DFT results

| crystal | space group | case | functional | result |
|---|---|---|---|---|
| GeScBiTe4 | Cccm | - | DFT (PBEsol) | frequency of the highest optical mode at Γ in the computed cell 224.8 cm^-1; energy relative to the ordered I4̄m2 structure -17.39 meV per atom |
| SnHf2SiO8 | Pmmm | - | SevenNet-l3i5 (machine-learned potential) | frequency of the highest optical mode at Γ in the computed cell 858.9 cm^-1; energy relative to the ordered Immm structure 78.79 meV per atom |
| PtTi2 | Immm | - | PET-MAD-S 1.6 (machine-learned potential) | frequency of the highest optical mode at Γ in the computed cell 305.7 cm^-1 |
| HfVN2 | Ama2 | - | SevenNet-l3i5 (machine-learned potential) | frequency of the highest optical mode at Γ in the computed cell 717.0 cm^-1; energy relative to the ordered P6̄m2 structure 13.14 meV per atom |
| cubic BaTiO₃ | - | - | DFT (LDA) | frequency of the highest optical mode at Γ in the computed cell 759.4 cm^-1 |
| rhombohedral Sb | - | - | DFT (PBE) | frequency of the highest optical mode at Γ in the computed cell 145.6 cm^-1 |
| FeSbO₄ | Cmmm | +1.2% uniaxial deformation along [010] | DFT (r2SCAN) | frequency of the highest optical mode at Γ in the computed cell 744.8 cm^-1; largest atomic spin magnetic moment 3.939 μ_B; E_strain 1.212 meV per atom; σ_uniaxial (tensile > 0) 2.869 GPa |
| LiAuSb | P4̄3m | - | PET-OMat-S (machine-learned potential) | frequency of the highest optical mode at Γ in the computed cell 293.2 cm^-1; energy relative to the ordered F4̄3m structure 89.42 meV per atom |